[optB88-vdW//rev-vdW-DF2] reaction Ru(CH2CHCHCH2)(PhEt)* → Ru(CH2CHCCH2)(PhEt)* + H* on Ru(10-15) precovered with 1.2 PhEt per nm², 1.69 nm² cell, PhEt: ethylbenzene (remark: the same calculation in rev-vdW-DF2 missed its lab check on clean surfaces' barriers; an adsorbate's ring lies on the surface, and has nearly left its metal): activation barrier from the adsorbed reactant = 0.77 eV
[rev-vdW-DF2] elementary step *CH3CHCH3 → *CH3CHCH2 + *H on the Si/Ti-terminated (131) facet of TiSi2 (C54 structure, a < b < c) (remark: this method missed its lab check): activation barrier from the adsorbed reactant = 0.68 eV